DFT results

r²SCAN gives CsKCrI5 in #105 a site magnetic moment (max.) of 3.01 μB, a net magnetization of 0.09 T and an energy change from FM to the most stable non-FM ordering of 1 meV per magnetic atom.